## tetragonal MoNbCo<sub>2</sub>Si<sub>4</sub> (space group No. 115)
DFT (r2SCAN) results
formation energy from the elements: -0.2 eV atom⁻¹

## orthorhombic Pb<sub>4</sub>SSe<sub>2</sub>Te (space group No. 22)
mTASK results
onset of the high-absorption region (α ≥ 10/μm): 2.253 eV
reflectance (589 nm): 40.32 %
589 nm refractive index: 4.463
193 nm refractive index: 0.739
absorption index k at 193 nm: 1.845

## monoclinic Ge<sub>2</sub>Sn<sub>7</sub>C<sub>3</sub> (space group No. 8)
PET-MAD-S 1.6 (machine-learned potential) results
formation energy from the elements: 0.6 eV atom⁻¹

## Cd2Zn2STe3 (space group R3m)
DSH results
calculated minimum vertical band gap: 1.307 eV

## Ta2Mn4GeSi (space group P4/mmm)
PET-OMat-S (machine-learned potential) results
Hill shear modulus: 93.30 GPa
VRH Young's modulus: 245.4 GPa
elastic tensor component C<sub>11</sub>: 342.0 GPa
elastic tensor component C<sub>12</sub>: 165.7 GPa
elastic tensor component C<sub>13</sub>: 145.5 GPa
elastic tensor component C<sub>33</sub>: 399.2 GPa

## ScCl3 (space group C2/m), at 2 GPa
HSE06+BSE results
lowest direct exciton binding energy: 0.944 eV
lowest bright exciton energy: 3.666 eV
BSE refractive index at 589 nm: 2.127

## cubic Cd<sub>3</sub>In (space group No. 221), +2.4% biaxial strain in the (001) plane
DFT (r2SCAN) results
mean atomic volume: 23 Å^3/atom

## rhombohedral Pb<sub>3</sub>SnHgS<sub>5</sub> (space group No. 160)
OFR2 results
calculated electronic band gap: 0.5 eV

## CoNiAlSi2 (space group P21/m)
DFT-PBEsol results
mean atomic volume: 12 Å^3/atom

## trigonal Ag<sub>2</sub>CoAl<sub>3</sub> (space group No. 156)
DFT-PBEsol results
mean atomic volume: 15 Å^3/atom

## ReTe2 (space group P-6m2)
DFT (LDA) results
calculated electronic band gap: 0.0 eV

## triclinic V<sub>2</sub>MoSe<sub>6</sub> (space group No. 1), P1 order
DFT (LDA) results
N(E) within ~0.4 eV of E<sub>F</sub>: 0.499 states/eV per atom